Calculated properties

r²SCAN predicts that InSr2NaI4Br2 [P1] has an electron effective mass of 0.98 m_0.

r²SCAN gives Mg2B3 [C2/m] a volume of 13.4 Å3/atom.